Computed values

We ran r2SCAN-D4/SMD//B3LYP-D4 with 12 explicit outer waters on the aqueous equilibrium [Ru(C3H4N2)2(H2O)4]³⁺ + C3H4N2 ⇌ [Ru(C3H4N2)3(H2O)3]³⁺ + H2O (ligand, in any protonation state: imidazole) (remark: the same calculation in ωB97M-V/SMD missed its lab check; the method's mean absolute error on like measurements is 2.9 log units) and found that its log10 of the binding constant at 25 °C is 8.3.

We ran PBE0-D3(BJ)/SMD//B3LYP-D4 with 12 explicit outer waters on the aqueous equilibrium [Cu(C2H4NO2)(H2O)4]⁺ + C2H4NO2⁻ ⇌ [Cu(C2H4NO2)2(H2O)2] + 2 H2O (ligand, in any protonation state: glycinate) (remark: the same calculation in ωB97M-V/SMD missed its lab check; the method's mean absolute error on like measurements is 3.3 log units) and found that its log10 of the binding constant at 25 °C is 9.7.

When the complexation reaction [Au(C3H4N2)(OH)] + C3H3N2⁻ → [Au(C3H3N2)2]⁻ + H2O in water (ligand, in any protonation state: imidazole) is calculated with ωB97M-V/SMD//B3LYP-D4 with 12 explicit outer waters (remark: this method missed its lab check; the method's mean absolute error on like measurements is 2.5 log units), the log10 of the binding constant at 25 °C is 9.6 and the standard Gibbs energy of reaction at 25 °C is -54.7 kJ/mol.

We ran LC-ωPBE-D3(BJ)/SMD//B3LYP-D4 with no outer waters on the aqueous equilibrium [Ba(H2O)9]²⁺ + C2H4NO2⁻ ⇌ [Ba(C2H4NO2)(H2O)8]⁺ + H2O (ligand, in any protonation state: glycinate) (remark: the same calculation in ωB97M-V/SMD missed its lab check; the method's mean absolute error on like measurements is 10.4 log units) and found that its log10 of the binding constant at 25 °C is 2.7.

When the aqueous complexation reaction [Ce(H2O)8]³⁺ + H2PO2⁻ = [Ce(H2PO2)(H2O)7]²⁺ + H2O (ligand, in any protonation state: hypophosphite) is calculated with r2SCAN-D4/SMD//B3LYP-D4 with 12 explicit outer waters (remark: the same calculation in ωB97M-V/SMD missed its lab check; the method's mean absolute error on like measurements is 2.9 log units; Ce's f orbital was held fixed, which can move it by several kJ/mol), the log10 of the binding constant at 25 °C is 3.8.

When Br⁻ binding to [Bi(H2O)8]³⁺ in water to give [BiBr(H2O)7]²⁺ and H2O is calculated with PBE0-D3(BJ)/SMD//B3LYP-D4 with no outer waters (remark: the same calculation in ωB97M-V/SMD missed its lab check; the method's mean absolute error on like measurements is 10.0 log units), the log10 of the binding constant at 25 °C is 10.0.

We ran r2SCAN-D4/SMD//B3LYP-D4 with no outer waters on the aqueous complexation reaction [Ir(H2O)6]³⁺ + C2H2N3⁻ = [Ir(C2H3N3)(OH)(H2O)4]²⁺ + H2O (ligand, in any protonation state: 1,2,4-triazole) (remark: the same calculation in ωB97M-V/SMD missed its lab check; the method's mean absolute error on like measurements is 10.1 log units) and found that its log10 of the binding constant at 25 °C is 30.7.

We ran r2SCAN-D4/SMD//B3LYP-D4 with no outer waters on the aqueous-phase ligand substitution [Ge(H2O)4]²⁺ + F⁻ → [GeF(H2O)2]⁺ + 2 H2O (remark: the same calculation in ωB97M-V/SMD missed its lab check; the method's mean absolute error on like measurements is 10.1 log units) and found that its log10 of the binding constant at 25 °C is 28.9.

When the aqueous equilibrium [Fe(H2O)6]²⁺ + C10H12N2O8⁴⁻ ⇌ [Fe(C10H12N2O8)]²⁻ + 6 H2O (ligand, in any protonation state: ethylenediaminetetraacetate) is calculated with r2SCAN-D4/SMD//B3LYP-D4 with no outer waters (remark: the same calculation in ωB97M-V/SMD missed its lab check; the method's mean absolute error on like measurements is 10.1 log units), the log10 of the binding constant at 25 °C is 44.5.

We ran PBE0-D3(BJ)/SMD//B3LYP-D4 with no outer waters on the aqueous equilibrium [Ge(H2O)4]²⁺ + C6H4O2²⁻ ⇌ [Ge(C6H4O2)(H2O)] + 3 H2O (ligand, in any protonation state: catecholate) (remark: the same calculation in ωB97M-V/SMD missed its lab check; the method's mean absolute error on like measurements is 10.0 log units) and found that its log10 of the binding constant at 25 °C is 52.2.

We ran ωB97M-V/SMD//B3LYP-D4 with 12 explicit outer waters on the aqueous complexation reaction [Ir(H2O)6]³⁺ + C3H3N2⁻ = [Ir(C3H4N2)(OH)(H2O)4]²⁺ + H2O (ligand, in any protonation state: imidazole) (remark: this method missed its lab check; the method's mean absolute error on like measurements is 2.5 log units) and found that its log10 of the binding constant at 25 °C is 24.7 and its standard Gibbs energy of reaction at 25 °C is -141.3 kJ/mol.

We ran LC-ωPBE-D3(BJ)/SMD//B3LYP-D4 with no outer waters on the reaction of [Rh(NH3)(H2O)5]³⁺ with NH3 in water to yield [Rh(NH3)2(H2O)4]³⁺ and H2O (remark: the same calculation in ωB97M-V/SMD missed its lab check; the method's mean absolute error on like measurements is 10.4 log units) and found that its log10 of the binding constant at 25 °C is 15.5.